First-principles data

formula; symmetry; system; observed; method; remark; result
InGa₄AlP₆; #8; +1.5% biaxial (100) strain at constant perpendicular cell length; -; GGA-PBEsol; -; "hole effective mass mh* harmonically averaged over directions 0.252 m0; strain energy 5.353 meV atom⁻¹; average in-plane normal stress (+ tensile, − compressive) 2.776 GPa"
ordered In₀.₅Al₀.₅Sb; #160; uniaxially strained by -3% along [0001], zero transverse strain; -; GGA-PBE; -; "hole effective mass mh* harmonically averaged over directions 0.078 m0; strain energy 8.391 meV atom⁻¹; uniaxial normal stress (compression negative) -2.654 GPa"
LiAg3H4F8; R-3m; at 6 GPa; -; DFT-LDA; doubtful; hole effective mass mh* harmonically averaged over directions 7.516 m0
ordered Hf₀.₂₅Zr₀.₇₅O₂; #47; -; -; LAK; -; hole effective mass mh* harmonically averaged over directions 1.966 m0
ZrTi3O8; C222; +1% uniaxial strain along [010]; -; rev-vdW-DF2; doubtful; hole effective mass mh* harmonically averaged over directions 2.741 m0
YScGa₂N₄; #8; external pressure of 3 GPa; -; GGA-PBE; doubtful; hole effective mass mh* harmonically averaged over directions 0.590 m0
HfSi₃C₄; #156; -; -; GFN1-xTB (tight binding); doubtful; hole effective mass mh* harmonically averaged over directions 2.358 m0
Al₂BP₃; #156; constrained to the Ga₂BP₃ lattice; -; r²SCAN; -; hole effective mass mh* harmonically averaged over directions 0.350 m0
ordered Sn₀.₁₂₅Ge₀.₈₇₅Se; #8; -; -; GLLB-SC; -; hole effective mass mh* harmonically averaged over directions 1.251 m0
Ga₂AlN₃; #156; -1% biaxial strain parallel to (112̄0); -; GGA-PBEsol; -; "hole effective mass mh* harmonically averaged over directions 0.626 m0; strain energy 2.820 meV atom⁻¹; average in-plane normal stress (+ tensile, − compressive) -3.954 GPa"
YScAl₂N₄; #166; -; -; GGA-PBEsol; -; "hole effective mass mh* harmonically averaged over directions 0.449 m0; G_VRH 128.2 GPa; Hill-averaged Young's modulus 320.6 GPa; elastic stiffness constant C11 402.8 GPa; elastic stiffness constant C12 133.5 GPa"
Ag₂PbO₂; #15; +3% biaxial (001) strain at constant perpendicular cell length; -; GGA-PBE; doubtful; hole effective mass mh* harmonically averaged over directions 1.105 m0
K2VNbO6; Fm-3m; -; -; rSCAN; doubtful; hole effective mass mh* harmonically averaged over directions 1.481 m0
In₈GeSiO₁₆; #2; external pressure of 4 GPa; -; GGA-PBE; doubtful; hole effective mass mh* harmonically averaged over directions 4.777 m0
CdSnMgO3; P4mm; -; -; r²SCAN; -; hole effective mass mh* harmonically averaged over directions 0.671 m0
LiCaAlF₆; #163; +1.5% biaxial strain parallel to (0001); -; DFT-LDA; doubtful; hole effective mass mh* harmonically averaged over directions 7.135 m0
YGa₂N₃; #164; -; -; DFT-LDA; -; hole effective mass mh* harmonically averaged over directions 0.704 m0
zinc-blende GaP; F-43m; -; hole mass 0.6 m_e (single value); PBE+D3(BJ); -; hole effective mass mh* harmonically averaged over directions 0.214 m0
chalcopyrite CuAlS₂; -; -; hole mass 1.1 m_e (single crystal, heavy holes, topmost valence band V1, from exciton translation mass 1.0-1.3, exciton reflectivity analysis); PBE+D3(BJ); -; hole effective mass mh* harmonically averaged over directions 0.699 m0
WMoSSe₃; #156; -2.25% biaxial strain parallel to (0001); -; GLLB-SC; -; hole effective mass mh* harmonically averaged over directions 1.051 m0
cubic Cs₃Sb; #225; -; -; GLLB-SC; -; hole effective mass mh* harmonically averaged over directions 0.982 m0
PbCdTe₂; #140; -; -; GLLB-SC; -; hole effective mass mh* harmonically averaged over directions 1.078 m0
YSi₂NbO₈; #82; +1.5% biaxial strain parallel to (100); -; GGA-PBE; -; hole effective mass mh* harmonically averaged over directions 1.463 m0
ordered Hf₀.₅Zr₀.₅S₂; #164; uniaxial [11̄00] strain of -1.6%; -; PBE+D3(BJ); -; "hole effective mass mh* harmonically averaged over directions 0.617 m0; strain energy 2.450 meV atom⁻¹; uniaxial normal stress (compression negative) -2.197 GPa"